Computed values

LDA (VWN) run on AuAlS2 [Pccm] finished: calculated smallest direct gap = 1.615 eV